Si, Tcᵢ, charge 0, spin 1/2, about D2d symmetry, nucleus: Si with 4 Si at 2.35 to 2.39 Å and 1 Tc at 2.74 Å, 2.74 Å from the atom with the most spin, mean of 4 alike; HSE06 (remark: sensitive to the k-mesh; the isotropic part lacks core polarization); isotropic hyperfine interaction with the ²⁹Si nucleus: 14.6 MHz; anisotropic part b of the silicon-29 hyperfine interaction (where A∥ = a + 2b): -0.80 MHz